{"formula": "ScGaO₃", "sg": "R32", "xc": "MACE-MPA-0 (machine-learned potential)", "Hill-averaged shear modulus GH [GPa]": 76.42, "polycrystalline Young's modulus (Hill) [GPa]": 200.4, "stiffness matrix element C11 [GPa]": 304.9, "stiffness matrix element C12 [GPa]": 140.8, "stiffness matrix element C13 [GPa]": 112.1, "stiffness matrix element C33 [GPa]": 264.7}